AlCl3 adsorbed on Ge(100)-(2×1) with one SH and one H per dimer, all SH on the same side of the row, non-dissociative adsorption, θ = 0.78 nm⁻² by r2SCAN+rVV10 -> net Bader charge of the adsorbate -0.02 e, vacuum level shift ΔE$_{vac}$ due to adsorption 0.83 eV
dried a-SiO$_2$ slab with a free OH coverage of 1.4 nm⁻² and strained Si exposed at the surface, Mg atom (in C5H5Mg; bonded to 5 C, and to O of the surface) of reacted MgCp2 (split into C5H5Mg (on O) and C5H5 (on Si)), adsorbed at a surface density of 0.69 × 10¹⁴ per cm² by r2SCAN on r2SCAN+rVV10 geometries (remark: one small patch, and a learned potential made the glass; the surface is metastable, as it has a lower form; other products may be lower) -> ground-state q$_{Bader}$(Mg) 1.67 e, q$_{Bader}$(Mg) with the core hole (hole charge included) 2.15 e, increase in the adsorbate's Bader electron population with the core hole (an overestimate of the charge transfer) 0.16
otherwise adsorbate-free GaN(10$\bar{1}$0) surface, reaction Ga(CH3)2* + H* → GaCH3* + CH4(g) (elimination from an adsorbed fragment; the group's CH3 leaves with the other site's H) at two bonded surface atoms (Ga-H and N-Ga(CH3)2), 1.32 nm² slab cell by RPBE//r2SCAN+rVV10 (remark: not checked against measurements) -> activation energy 2.06 eV, ΔE‡_rev (adsorbed products) 1.74 eV
monoclinic HfO2 [P21/c], P on O's site, on the O site with 4 Hf neighbours at a mean 2.20 Å, net spin 1 μB at charge +4 and 0 μB at charge +3 by r²SCAN (remark: it has rearranged away from the named sites; one charge is never the lowest (negative U); such values missed their lab check) -> FWHM at 0 K of the luminescence from electron capture by a centre of charge +4 0.48 eV
the gas-phase reaction Ti(hmds)(OMe)3 → Ti(OMe)3 + hmds, hmds: bis(trimethylsilyl)amido by r2SCAN-D4//PBE0-D3(BJ) (remark: not checked against measurements) -> bond dissociation enthalpy at 298 K 374.5 kJ/mol
RhSi [Pnma], interstitial N (N$_{i}$), energetically preferred site, N with 3 Si and 1 Rh neighbors by r²SCAN (remark: rough, from a coarse k-mesh) -> relaxation volume ΔV$_{rel}$ 9.7 Å^3
Ru(0001) with O adatoms occupying 25% of the hcp hollow sites in a (2×2) array, reaction Hf(NMe2)4 → Hf(NMe2)3* + NMe2* (Hf(NMe2)4 = tetrakis(dimethylamido)hafnium), lateral cell area: 1.01 nm² by rev-vdW-DF2//r2SCAN+rVV10 (remark: r2SCAN+rVV10 missed its lab check on barriers; crowded by its periodic images; the saddle may be that of another motion) -> activation barrier from the adsorbed state 0.36 eV, TS energy relative to separated reactants -2.28 eV
Ce-doped antipolar orthorhombic Pbca ZrO$_2$ with 3.12% of the cation sites occupied by Ce, fully relaxed, single Zr$_{31}$CeO$_{64}$ SQS by r2SCAN+rVV10 -> volume per cation 33.88 Å^3
an adlayer of atomic Cl on Si-terminated NbSi2(10-12), 1.53 nm² cell by rev-vdW-DF2 -> work function for an areal density of 5.2 adsorbates per nm² 5.10 eV, q$_{Bader}$ per adsorbate (average, 5.2 nm⁻²) -0.70 e
substitutional N on the O site in amorphous In-Zn-O (In:Zn = 1:1), O site, first coordination shell in the undefected structure: 3 In at 2.08, 2.12, 2.15 Å by HSE06 (remark: a learned potential made the glass; not checked against measurements, and a related check on crystals missed; a single hole may be bound too weakly; one site in one model; may include the glass's own relaxation) -> transition level ε(0/−1) measured down from the CBM 0.33 eV, transition level ε(0/−1) measured from the VBM 1.61 eV
hydrogenated amorphous silicon nitride (SiN:H) with 20% H (modelled as Si44N62H26), one Xe atom, at one cell's bottleneck, in a ring of 8 Si and 8 N atoms, centred 1.27 Å from the nearest atom of the undisturbed glass, closest contact Xe to H 2.46 Å by rev-vdW-DF2 on r2SCAN+rVV10 geometries (remark: not checked against measurements; the glass is a bond-switching model) -> overall permeation barrier along the optimal minimum-energy path (MEP) through the glass, referenced to the isolated gas species 5.22 eV, activation energy for diffusion, from the most stable site to the top of the easiest path through the glass 4.20 eV
zinc-blende SiGe [F-43m], Pt on Si's site, an ordered alloy, net spin 1 μB at charge +1 and 2 μB at charge 0 by r²SCAN (remark: the same atoms are lower as another defect; the spin is unsure; other motions may carry the capture; the carrier changes its orbital on the way; such barriers missed their lab check, and real ones can be far lower) -> electron capture barrier from Marcus theory (initial charge state +1) 1.24 eV, non-radiative hole-capture barrier by Marcus theory, starting from charge state 0 0.18 eV